DFT results

Crystal, Symmetry, Case, Method, Bulk modulus K [GPa], expt.
Rb2ZrF6, Fm-3m, -, PET-MAD-S 1.6 (machine-learned potential), 17, -
Mg₃TaRh₄, R3̄m, -, PET-MAD-S 1.6 (machine-learned potential), 142, -
K₂NaOBr, P4/mmm, -, GGA-PBEsol, 25, -
Pd₄CuAl₃, P4/mmm, -, GGA-PBEsol, 174, -
Cu₂MnSnOSe₃, Cm, -, GGA-PBEsol, 72, -
Pb₄O₂F₂IBr, Cmm2, -, HSEsol, 38, -
RbCdSbF₆, P312, -, GGA-PBEsol, 24, -
AlPSiS, P3m1, -, PET-MAD-S 1.6+D3(BJ) (machine-learned potential), 37, -
Cu₂TlAlS₃Se, P1, -, PET-MAD-S 1.6 (machine-learned potential), 70, -
WRh₂Al, P4/mmm, -, GGA-PBEsol, 262, -
Pt₃Pd₃Ag₃CdIn₂, Cmm2, -, PET-OMat-S (machine-learned potential), 131, -
fcc La, -, -, GGA-PBEsol, 27, bulk modulus = 24.8 GPa (fcc)
HfMoWC₂, R3m, -, GGA-PBEsol, 245, -
Mo₂SnC, P6̄m2, -, GGA-PBEsol, 209, -
CoPdNi₂, P4/mmm, -, GGA-PBEsol, 218, -
cotunnite-type PbBr₂, Pnma, pressurized to 4 GPa, r²SCAN, 47, -